formula & space group & functional & result & measured \\
\hline
tetragonal SrRhFeB$_2$ & I$\bar{4}$m2 & SevenNet-l3i5 (machine-learned potential) & volume 16 Å³/atom & - \\
cubic MnF$_3$ (manganese(III) fluoride) & Pm$\bar{3}$m & PBEsol+SOC & largest spin moment on one atom 3.706 μB; largest orbital moment on one atom, in size 0.018 μB & MnF3 (monoclinic, C2/c): ordered moment = 4 μB (for Mn, 4.2 K) \\
Ti4Zr & I4/m & DFT-r2SCAN & formation energy 0.1 eV/atom & - \\
hexagonal LiO (lithium peroxide) & P$\bar{6}$m2 & HSE06+BSE & binding energy of the lowest direct exciton 2.785 eV & - \\